{"compound": "(0001)-oriented 12R-CrNaCs₂F₆ surface", "system": "outermost layer a half layer of Na, subsurface Cs, from the bulk band edges", "method": "HSE06 hybrid DFT", "EA [eV]": -0.11}
{"compound": "(112̄)-oriented SnCdAg₂Se₃S surface", "space_group": "#8", "system": "outermost layer Se, subsurface Sn, Se and Ag, from the bulk band edges", "method": "r2SCAN+rVV10", "EA [eV]": 5.22}